Simulation summary

MEAM (force field) gives a (1 0 0)-oriented surface of Ni6Fe5Mn [C2/m, no. 12] (6.1 Å film) an E_surf of 1.9 J/m2.
r²SCAN gives a (1 0 0)-oriented surface of AgAuSc [P4/nmm, no. 129] (3.5 Å film) an E_surf of 1.4 J/m2.